Simulation summary

Calculations on a neutral calcium vacancy defect in CdCaO2 (space group #115) (32-atom supercell, referenced to the pure elements) with PET-OMat-S (machine-learned potential) yield a ΔE_f of 8.66 eV.
Calculations on a neutral tin vacancy defect (site 2 of 2) in SnGe2 (space group #156) (supercell size: 24 atoms, chemical potential limit: Sn-rich) with PET-OMAD-S (machine-learned potential) yield a ΔE_f of 1.61 eV.
Calculations on a neutral aluminum-on-indium antisite in InGaAl2O6 (space group #146) (40-atom supercell, referenced to the pure elements) with GGA-PBEsol yield a ΔE_f of -3.47 eV.
Calculations on a neutral sulfur-on-phosphorus antisite in NbPS (space group #71) (30-atom supercell, referenced to the pure elements) with r²SCAN yield a ΔE_f of 0.34 eV.